Calculated properties

We ran r²SCAN+SOC on W<sub>Ti</sub> in IrTi<sub>3</sub>Zr<sub>2</sub> [R-3m, no. 166] (1-in-12 replacement) and found that its density of states within about 0.4 eV of the Fermi level is 1.052 states/eV per atom.

We ran r²SCAN+rVV10 on Mo<sub>Cu</sub><sup>0</sup> in Al<sub>2</sub>CuMo [Cmmm, no. 65] (32-atom cell, chemical potentials of the pure elements) and found that its formation energy is 0.88 eV.

When a (010)-oriented Sr<sub>6</sub>S<sub>5</sub>Se surface [C2/m, no. 12] (film thickness 19.1 Å) is calculated with v2-sregTM, the ionization energy is 4.18 eV.

We ran DFT (PBEsol) on the (010) surface of KAuCdS2 [P2/c] (10.7 Å film) and found that its surface energy is 0.46 J/m2.

We ran r²SCAN+D3(BJ)-ATM on Ba substituting for Lu in scheelite-type LuVO4 [I41/a] (1 in 4) and found that its substitution energy is 5.21 eV.

When Zn<sub>5</sub>MgBa<sub>3</sub>Sb<sub>6</sub> [P31m, no. 157] is calculated with PET-OMat-S (machine-learned potential), the transverse speed of sound in a polycrystal is 1.766 km/s and the elastic Debye temperature is 188.2 K.

We ran DFT (r2SCAN) on Zn<sub>3</sub>Cd<sub>2</sub>SSe<sub>4</sub> [C2, no. 5] and found that its formation energy is -0.83 eV/atom.

When Vac<sub>Sn</sub><sup>0</sup> (site 2 of 2) in Sn<sub>3</sub>Si<sub>3</sub>N<sub>8</sub> [C2, no. 5] (28-atom host supercell) is calculated with DFT (PBEsol), the net spin moment of the cell is 4.001 μB and the largest spin moment on one atom is 0.496 μB.

We ran DFT (PBEsol) on RhCo5Ni [R3m] and found that its net magnetic moment is 1.36 μB/atom.

We ran BLYP on a (100)-oriented Au<sub>2</sub>Pd<sub>6</sub>Zr surface [C2/m, no. 12] (film thickness 16.8 Å) and found that its density of states within about 0.2 eV of the Fermi level is 0.491 states/eV per atom.

We ran DFT (PBEsol) on a (11-20)-oriented Ni<sub>2</sub>PdPt surface [R-3m, no. 166] (film thickness 8.0 Å) and found that its net magnetic moment is 0.57 μB/atom.

When Vac<sub>O</sub><sup>0</sup> in Pd<sub>6</sub>AgYO<sub>8</sub> [Pm-3, no. 200] (32-atom cell, chemical potentials of the pure elements) is calculated with MACE-MPA-0+D3(BJ) (machine-learned potential), the formation energy is 2.85 eV.

We ran DFT (r2SCAN) on In<sub>3</sub>NP<sub>2</sub> [P3m1, no. 156] and found that its lattice constant a is 3.965 Å and its lattice constant c is 19.52 Å.

When TaLaBa<sub>2</sub>O<sub>6</sub> [C2/m, no. 12] is calculated with hybrid DFT (HSE06), the lattice constant a is 10.51 Å, the lattice constant b is 6.083 Å, the lattice constant c is 6.147 Å, the density is 7.136 g/cm³, the mean distance to the nearest neighbour is 2.175 Å and the β of the conventional cell is 125.1 °.

We ran DFT (LDA) on CoW<sub>3</sub>B<sub>3</sub> [Cmcm, no. 63] and found that its density of states within about 0.4 eV of the Fermi level is 0.431 states/eV per atom.

When Cu<sub>Rh</sub> in InRh<sub>3</sub>Mg<sub>3</sub> [R-3m, no. 166] (1-in-12 replacement) is calculated with MACE-MPA-0 (machine-learned potential), the substitution energy is 0.90 eV.

We ran DD-RSH-CAM on Er<sub>W</sub> in monoclinic magnesium tungstate (1-in-4 replacement) (remark: doubtful) and found that its calculated widest gap near the Fermi level is 1.649 eV. In experiments on undoped MgWO4 (wolframite, P2/c), the band gap is 4.06 eV (direct, optical absorption).

When Ru<sub>5</sub>Hf<sub>4</sub>Y [P4/mmm, no. 123] is calculated with DFT (r2SCAN), the density of states within about 0.2 eV of the Fermi level is 0.214 states/eV per atom.

When I<sub>Te</sub> in RuZr<sub>6</sub>Te<sub>2</sub> [P31m, no. 157] (1-in-6 replacement) is calculated with hybrid DFT (HSE06), the density of states within about 0.4 eV of the Fermi level is 0.544 states/eV per atom.

We ran hybrid DFT (HSE06) on a (100)-oriented ZnCuPt<sub>2</sub> surface [I4/mmm, no. 139] (film thickness 5.9 Å) (remark: doubtful: it includes the strain energy of another functional's geometry) and found that its surface energy is 1.80 J/m2.

When Cu substituting for Mg (site 1 of 2) in clinopyroxene MgGeO3 [C2/c] (1 in 8) is calculated with DFT (PBEsol), the net spin moment of the cell is 1 μB and the largest spin moment on one atom is 0.656 μB.

When F<sub>O</sub> in AuBaO<sub>2</sub> [P6<sub>3</sub>/mmc, no. 194] (1-in-16 replacement) is calculated with DFT (LDA) (remark: doubtful: it includes the strain energy of another functional's geometry), the substitution energy is -1.96 eV.

When Pb substituting for Ga in SrIrGaO6 [P312] (1 in 6) is calculated with DFT (r2SCAN), the substitution energy is 2.31 eV.

We ran PET-OMat-S (machine-learned potential) on Pd5Ni [P4/mmm] and found that its lowest optical phonon at the zone centre (negative if imaginary) is 72.05 cm⁻¹.